crystal  space group  method  real part of the dielectric function at 633 nm  imaginary relative permittivity (2nk) at 633 nm
IrMg₆Pt₂  No. 164  r2SCAN  -8.6  18
AgRh₂Sc₃  No. 123  r2SCAN  -4.9  8.8
Al₃Sn₄Y₂  No. 64  r2SCAN  -6.2  34
Sr2Cu3SnGe4  P-4m2  r2SCAN  2.4  19
Ca2ZnGa3  Fmmm  r2SCAN  0.26  28
Au2InAl2  P63/mmc  r2SCAN  -4.6  14
AuBi₂Sn₃Sr₃  No. 189  r²SCAN+rVV10  3.2  16
AlIr₂Mg₂NiZr₃  No. 38  r2SCAN  -3.1  23